| crystal | space group | functional | result |
|---|---|---|---|
| MgP2O6 | C2/c | r2SCAN + spin-orbit coupling | energy separation of the spin-split valence bands 0.00 meV; valence-band spin-splitting constant 0.00 eV Å; spin splitting of the conduction band 0.00 meV; CB spin-splitting coefficient α 0.00 eV Å |
| PbLiBrF2 | Cmcm | r2SCAN + spin-orbit coupling | energy separation of the spin-split valence bands 0.00 meV; valence-band spin-splitting constant 0.00 eV Å; spin splitting of the conduction band 0.00 meV; CB spin-splitting coefficient α 0.00 eV Å |
| C10H12N2O5 | P21 | r2SCAN + spin-orbit coupling | energy separation of the spin-split valence bands 0.00 meV; spin splitting of the conduction band 0.00 meV |
| CsMgRhF6 | Imma | r2SCAN + spin-orbit coupling | energy separation of the spin-split valence bands 0.00 meV; valence-band spin-splitting constant 0.00 eV Å; spin splitting of the conduction band 0.00 meV; CB spin-splitting coefficient α 0.00 eV Å |
| OsHgAc2O8 | C2/m | r2SCAN + spin-orbit coupling | energy separation of the spin-split valence bands 0.00 meV; valence-band spin-splitting constant 0.00 eV Å; spin splitting of the conduction band 0.00 meV; CB spin-splitting coefficient α 0.00 eV Å |
| ReSrO4Cl | C2/m | r2SCAN + spin-orbit coupling | energy separation of the spin-split valence bands 0.00 meV; valence-band spin-splitting constant 0.00 eV Å; spin splitting of the conduction band 0.00 meV; CB spin-splitting coefficient α 0.00 eV Å |
| LuK3Si3O9 | Pmn21 | r2SCAN + spin-orbit coupling | energy separation of the spin-split valence bands 12 meV; valence-band spin-splitting constant 0.09 eV Å; spin splitting of the conduction band 0.00 meV |
| Hg2AgYF8 | I422 | r2SCAN + spin-orbit coupling | energy separation of the spin-split valence bands 0.00 meV; spin splitting of the conduction band 0.00 meV |